DFT results

Sr3Al3N5 (#2) by DFT-r2SCAN → electronic permittivity 4.89, ionic permittivity 10.1, refractive index 2.21, birefringence 0.063, reflectance below the gap 0.142, electronic polarisability 21.7 Å³ per formula unit